| crystal | symmetry | system | method | band gap by G0W0 from HSE06 [eV] | least direct gap within one spin by G0W0 from HSE06 [eV] | splitting of the conduction edge between the spins by G0W0 from HSE06 [eV] | splitting of the valence edge between the spins by G0W0 from HSE06 [eV] | measured |
|---|---|---|---|---|---|---|---|---|
| NiAs-type MnO | P6₃/mmc | start: HSE06 | G₀W₀@HSE06 | 3.63 | 4.13 | 0.00 | 0.00 | MnO (manganosite, Fm-3m): band gap = 3.6 eV |
| Ni3InIO8 | R-3m | start: HSE06 | G₀W₀@HSE06 | 3.39 | 3.40 | 0.00 | 0.00 | - |
| Fe₂Rb₂O₃ | Cm | start: HSE06 | G₀W₀@HSE06 | 3.45 | 3.64 | 0.00 | 0.05 | - |
| VFeO₃ | R32 | start: HSE06 | G₀W₀@HSE06 | 1.43 | 1.61 | 1.68 | 1.86 | - |